{"compound": "the reactant complex of the gas-phase protolysis Ti(CH3)Cl3 + H2O2 → Ti(OOH)Cl3 + CH4", "system": "singlet", "method": "ωB97X-D3(BJ)", "Ti-C internuclear distance for the bond broken in going from reactants to products [Å]": 2.03, "Mayer bond order of the reaction's scissile Ti–C bond": 1.20, "H-O internuclear distance for the bond broken in going from reactants to products [Å]": 0.98, "Mayer bond order of the reaction's scissile H–O bond": 0.93, "Ti–O separation for the bond created by the reaction [Å]": 2.30, "Mayer bond index of the Ti-O bond that the reaction creates": 0.32}
{"compound": "AlN(10-10) slab with a single H adsorbed on every top-layer N and a single NH2 on every top-layer Al", "system": "band of the wag of NH2 bonded to Al (mixed with the rock of NH2 bonded to Al; the higher in wavenumber of 2 such; 3 modes per cell) at the reacting site after the step N-H* + MoO2Cl2 → N-MoO2Cl* + HCl, simulation cell of 0.9 nm²", "method": "r²SCAN+rVV10", "remark": "the product may have lower forms", "share of the assigned vibration in the band [%]": 46}
{"compound": "the reaction N2H4* → 2 NH2* on Ru(10-15) precovered with 1.2 dmbd per nm²", "system": "1.69 nm² cell, dmbd: 2,3-dimethylbutadiene", "method": "r²SCAN+rVV10//rev-vdW-DF2", "remark": "the same calculation in rev-vdW-DF2 missed its lab check on clean surfaces' barriers; any barrier to entering the layer is left out", "transition-state level on the energy profile, with the gas-phase reactant as zero [eV]": -1.51}
{"compound": "hydroxylated α-Al2O3(0001) (15.3 bridging OH/nm²)", "system": "loss peak (mostly the O-H stretch of OH bonded to Hf; the higher in wavenumber of 2 such) in the infrared difference spectrum (after less before, reacting groups only, field normal to the surface, 20 cm-1 line width) of the step O-H* + O-Hf(OH)3* → (O)2Hf(OH)2* + H2O (earlier: HfCl4 binds at O-H and loses Cl as HCl, then H2O replaces the grafted group's Cl with OH, releasing HCl (three times)), simulation cell of 1.4 nm²", "method": "r²SCAN+rVV10", "remark": "such values missed their lab check in r2SCAN+rVV10; the product may have lower forms", "harmonic wavenumber [cm-1]": 3870}
{"compound": "α-cristobalite SiO2(101) slab with 4.9 single Si–OH groups per square nanometer of surface", "system": "reaction O-Si(NMe2)3* + NH3 → O-Si(NH2)(NMe2)2* + HNMe2 (co-reactant's ligand exchange; following O-H* + Si(NMe2)4 → O-Si(NMe2)3* + HNMe2; the grafted Si is bonded to one O of the surface), simulation cell of area 1.63 nm²", "method": "HSE06-D3(BJ)//r²SCAN+rVV10 with a CCSD(T) cluster correction", "remark": "not checked against measurements", "reactant Ead (negative for exothermic adsorption) [eV]": -0.59, "E(separated products) − E(separated reactants) [eV]": -0.01, "E(adsorbed products before desorption) − E(separated reactants) [eV]": -0.54, "volatile by-product desorption energy [eV]": 0.53}
{"compound": "Cl-doped 2H-WSe2 (P63/mmc) with 2.08% of Se sites substituted (6.7×10²⁰ cm⁻³)", "system": "layered bulk, neutral dopants in a periodic supercell, undoped r2SCAN+rVV10 lattice parameters, without SOC", "method": "HSE06 on r²SCAN+rVV10 geometries", "remark": "not checked against measurements", "number of conduction electrons per impurity atom": 1, "computed undoped band-gap energy Eg0 [eV]": 1.497}
{"compound": "2×1-reconstructed clean Ge(001)", "system": "reaction H2Se(g) → SeH* + H* (dissociative adsorption) at the two atoms of one dimer (bare Ge and bare Ge), surface supercell of 2.56 nm²", "method": "transition-state theory on RPBE//r²SCAN+rVV10", "remark": "r2SCAN+rVV10 missed its lab check on barriers", "log10 of the rate constant in s⁻¹ from the adsorbed state at 300 °C": 10.7, "log10 of the rate constant in s⁻¹ from the adsorbed state at 400 °C": 11.0, "log10 of the rate constant in s⁻¹ from the adsorbed state at 500 °C": 11.1}
{"compound": "gas-phase reaction MoCl5(PH3) → MoCl5 + PH3", "method": "ωB97M-V//PBE0-D3(BJ)", "remark": "this method missed its lab check", "reaction Gibbs energy, ΔrG, at T = 298 K and p = 1 bar [kJ mol⁻¹]": 16, "reaction Gibbs energy, ΔrG, at T = 500 K and p = 1 bar [kJ mol⁻¹]": -15, "reaction Gibbs energy, ΔrG, at T = 700 K and p = 1 bar [kJ mol⁻¹]": -46}
{"compound": "amorphous In-Ga-Zn-O (In:Ga:Zn = 3:2:1)", "system": "O atom (bonded to 2 In, 1 Ga and 1 Zn; 2.84 Å from the defect) at interstitial H (charge +1; as a hydroxyl; nearest metals Ga at 2.4 Å, In at 2.6 Å, Ga at 2.7 Å, Ga at 3.1 Å and Ga at 3.2 Å)", "method": "HSE06 on r²SCAN geometries", "remark": "such values missed their lab check; a learned potential made the glass; includes a lasting rearrangement of the glass", "¹⁷O quadrupole coupling C_Q (eQV_zz/h) [MHz]": -2.63}
{"compound": "bixbyite In2O3", "space_group": "Ia-3", "system": "bromine substitutional on oxygen, charge +2, spin 1/2, about C1 symmetry, nucleus: O with 4 In at 2.12 to 2.25 Å, 2.69 Å from the atom with the most spin", "method": "r²SCAN on HSE06 geometries", "¹⁷O quadrupole coupling constant [MHz]": -2.11, "Voronoi spin population of the atom [electrons]": 0.068}
{"compound": "hydroxylated (0001) surface of wurtzite ZnO with 5.6 bridging OH groups per nm²", "system": "surface Zn atom (bonded to 3 O, and to O of the adsorbate; 1.3 Å below the adsorbate-free surface's top heavy atom; one of 2 alike) beside intact adsorbed CO2, adsorbate coverage of 0.92 per nm²", "method": "PBEsol ΔSCF on r²SCAN+rVV10 geometries", "remark": "the slab has an unscreened polarization field; the slab's own field lowers the top's lines by roughly 0.2 eV against the substrate's; a bond of the surface opens", "Zn 2p3/2 core-level shift with respect to the substrate line [eV]": 0.09}
{"compound": "shorted capacitor of monoclinic (P21/c) HfO2 (001) between RuAl(110) electrodes", "system": "8 cation planes thick, clamped to the polar phase's lattice, twofold axis a along the polar phase's long axis, CsCl-type RuAl strained to fit the film, abrupt single-domain model", "method": "PBEsol with a finer k-mesh on r²SCAN+rVV10 geometries", "remark": "not checked against measurements", "excess energy over the otherwise identical capacitor with a polar film [meV per formula unit]": -49}
{"compound": "otherwise H-covered Si(110)", "system": "band of the rock of CH3 bonded to Si (2 modes per cell) at the reacting site after the step SiH3CH3(g) → SiH3* + CH3* (at two bonded surface atoms (bare Si and bare Si)), 1.3 nm² cell", "method": "rev-vdW-DF2", "remark": "not checked against measurements; the product may have lower forms", "absolute IR intensity A per cell (E-field perpendicular to the surface) [km/mol]": 0.2}
{"compound": "Be-for-Ti substitution in amorphous Ru50Ti50", "system": "site-averaged", "method": "r2SCAN", "remark": "a learned potential made the glass", "magnetic moment per Be atom [μB]": 0, "distance from Be to its nearest neighbor [Å]": 2.46}
{"compound": "6-layer MoS2 stacked AbA BcB AbA BcB CaC BcB from bottom to top", "system": "site order: bottom to top, uppercase = anion", "method": "LDA", "remark": "not checked against measurements", "electrostatic potential offset of layer 2 relative to layer 1 (averaged over each layer's atoms, layers labelled from the bottom) [mV]": -66.7, "electrostatic potential offset of layer 3 relative to layer 2 (averaged over each layer's atoms, layers labelled from the bottom) [mV]": 78.3, "electrostatic potential offset of layer 4 relative to layer 3 (averaged over each layer's atoms, layers labelled from the bottom) [mV]": -80.8, "electrostatic potential offset of layer 5 relative to layer 4 (averaged over each layer's atoms, layers labelled from the bottom) [mV]": -79.8, "electrostatic potential offset of layer 6 relative to layer 5 (averaged over each layer's atoms, layers labelled from the bottom) [mV]": 66.6}
{"compound": "luzonite-type Ga0.75Al0.25As", "system": "phosphorus interstitial, atomically ordered alloy", "method": "r2SCAN", "remark": "a lower state may be missing", "number of unpaired electrons per defect of charge +1": 0.0, "number of unpaired electrons per defect of charge 0": 1, "number of unpaired electrons per defect of charge -1": 0.0}
{"compound": "gaseous BMe2(OiPr)", "system": "name: isopropoxydimethylborane", "method": "binary-encounter-Bethe (BEB) theory on G0W0 levels//ωB97X-D3(BJ)", "remark": "not checked against measurements", "total electron-impact ionization cross section Q_ion(12 eV) [Å²]": 0.217, "total electron-impact ionization cross section Q_ion(15 eV) [Å²]": 1.70, "total electron-impact ionization cross section Q_ion(20 eV) [Å²]": 5.92, "total electron-impact ionization cross section Q_ion(30 eV) [Å²]": 12.2, "total electron-impact ionization cross section Q_ion(50 eV) [Å²]": 17.4, "total electron-impact ionization cross section Q_ion(70 eV) [Å²]": 18.6}
{"compound": "a bilayer of SnSSe (S-Sn-Se from the bottom) on ZrS2 in AbC AcB stacking", "system": "sites lettered from the bottom, anions in capitals, strained to a common lattice", "method": "HSE06-D3(BJ) on r²SCAN+rVV10 geometries", "remark": "not checked against measurements", "potential step ΔV (upper minus lower vacuum) [mV]": 319.6}
{"compound": "amorphous In-Ga-Zn oxide (In:Ga:Zn = 2:3:1)", "system": "Ga atom (bonded to 5 O at 1.85 to 2.32 Å), defect-free, quenched sample 4", "method": "r²SCAN with semicore states", "remark": "such values missed their lab check; a learned potential made the glass", "C_Q(⁷¹Ga) [MHz]": 22.7}
{"compound": "initially bare hexagonal La2O3(0001) surface with 2 Cl in place of each of 3.3 O per nm²", "system": "cell area 1.20 nm²", "method": "r²SCAN+rVV10", "remark": "a rebuilt layer, which a real surface needn't reach; from a provisional projection", "Cl-La ICOHP (avg.), added Cl attached to 3 La [eV]": -2.47, "mean chlorine–lanthanum bond order (ICOBI) for added chlorine bound to 3 La": 0.38}
{"compound": "a-InGaO (In:Ga = 3:1)", "system": "O atom (of a hydroxyl; neighbours In at 2.18 Å (which has 6 O), In at 2.20 Å (6 O), In at 2.24 Å (6 O); H at 1.022 Å; 1.02 Å from the defect) at interstitial H (charge +1; as a hydroxyl; nearest metals In at 2.4 Å, In at 2.4 Å, In at 2.8 Å, In at 2.9 Å and In at 2.9 Å)", "method": "r2SCAN", "remark": "not checked against measurements; a learned potential made the glass; without the cell's charged background, about 0.2 eV higher per unit of positive charge; with the core hole its sign may differ", "O 1s binding energy shift without final-state effects, relative to the O average in the defect-free film [eV]": 0.68, "defect-induced initial-state shift in the O 1s binding energy of the same atom [eV]": 0.79}
{"compound": "bis(trimethylsilyl)amine adsorbed on the bare (111) surface of Pd", "system": "molecular adsorption, coverage 0.95 nm⁻²", "method": "r²SCAN+rVV10", "net Bader charge of the adsorbate [e]": 0.03, "change in work function on adsorption (ΔΦ) [eV]": -0.74}
{"compound": "amorphous In-Ga-Zn-O (In:Ga:Zn = 1:3:6)", "system": "O atom (bonded to 2 Ga and 1 Zn at 1.82 to 1.97 Å), non-defective cell, melt-quench realization 6", "method": "r²SCAN with semicore states", "remark": "such values missed their lab check; a learned potential made the glass", "¹⁷O quadrupole coupling C_Q (eQV_zz/h) [MHz]": 4.26}
{"compound": "fcc Pt", "system": "diffusion of the In_Pt-V_Pt complex, path: the lowest for long-range travel", "method": "RPBE", "activation energy for migration [eV]": 1.14}
{"compound": "pristine Mo(110)", "system": "ordered monolayer of the thiol C6HF5S (R-SH → RS* + ½ H2, R = pentafluorophenyl), grafting density 4.09 molecules/nm², 2 per simulation cell", "method": "optB88-vdW on rev-vdW-DF2 geometries", "remark": "this kind of calculation missed its lab check; such changes were mostly too negative; noisy by about 0.05 eV", "change in work function after coating (Δφ) [eV]": 0.28}
{"compound": "hydroxylated monoclinic HfO2(-111), with 2.3 terminal OH and 2.3 bridging OH per nm²", "system": "reaction O-H* + AsCl3 → O-AsCl2* + HCl (first ligand exchange), 1.31 nm² cell", "method": "HSE06-D3(BJ)//r²SCAN+rVV10", "remark": "not checked against measurements; the reference surface relaxed to a lower form; the surface rearranged as it relaxed", "E(separated products) − E(separated reactants) [eV]": -0.89, "reaction energy ΔE at the best site sampled, with reactants and products at infinite separation [eV]": -1.00, "E(adsorbed products before desorption) − E(separated reactants) [eV]": -1.32, "volatile by-product desorption energy [eV]": 0.43}
{"compound": "cubic AuAl2", "space_group": "Fm-3m", "system": "vacancy-assisted silicon migration, substituting for Al, as a complex with a vacant Al site", "method": "PBEsol on r²SCAN geometries", "remark": "the same calculation in r2SCAN missed its lab check", "activation energy for diffusion with a frozen-in vacancy concentration [eV]": 0.97}
{"compound": "clean GaAs(110) surface", "system": "F atom (bonded to Mo; one of 6 alike) of intact adsorbed MoF6, adsorbate coverage of 0.74 per nm²", "method": "HSE06 ΔSCF on r²SCAN+rVV10 geometries", "remark": "not checked against measurements; less sure, as electrons probably drifted into a level that the hole pulls down", "F 1s core-electron binding energy shift (ΔCEBE) relative to F bound to Mo in an isolated MoF6 molecule [eV]": -3.57}
{"compound": "Be-for-W substitution in amorphous W50Si20N30", "system": "site-averaged", "method": "PBEsol on r²SCAN geometries", "remark": "not checked against measurements; a learned potential made the glass; sites were chosen for an easy hop of the host's atom", "jump barrier into an adjacent tungsten vacancy [eV]": 0.61}
{"compound": "a-GaZnO (Ga:Zn = 1:5)", "system": "Zn atom (bonded to 4 O; 3.95 Å from the defect) at interstitial H (charge +1; as a hydroxyl; nearest metals Zn at 2.4 Å, Ga at 2.5 Å, Zn at 2.6 Å, Zn at 2.6 Å and Zn at 2.8 Å)", "method": "LAK on r²SCAN geometries", "remark": "such values missed their lab check; a learned potential made the glass; includes a lasting rearrangement of the glass", "⁶⁷Zn NMR quadrupolar coupling parameter C_Q [MHz]": 29.5}
{"compound": "bare WC(0001), ending in W", "system": "ordered monolayer of the carboxylic acid C11H5F17O2 (R-COOH → RCOO* + ½ H2, R = 1H,1H,2H,2H-perfluorodecyl), grafting density 2.73 molecules/nm², 1 per simulation cell", "method": "r²SCAN+rVV10 on rev-vdW-DF2 geometries", "remark": "this kind of calculation missed its lab check; such changes were mostly too negative; a carboxylate has bent over, and binds through its carbon too", "change in work function after coating (Δφ) [eV]": -0.24}
{"compound": "cubic ordered Ga0.75Al0.25P", "space_group": "P-43m", "system": "manganese substitutional on aluminum, atomically ordered alloy, growth limit most favourable to defect formation, manganese and aluminum chemical potentials of -1.01 and -1.28 eV, respectively, measured from the elements", "method": "r²SCAN with HSE06 band edges", "remark": "not checked against measurements", "E_form at the VBM (q = +2) [eV]": 1.17, "E_form at the VBM (q = +1) [eV]": 0.84, "E_form at the VBM (q = 0) [eV]": 1.15, "E_form at the VBM (q = -1) [eV]": 1.84, "E_form at the VBM (q = -2) [eV]": 4.50, "defect formation energy at mid-gap [eV]": 0.70}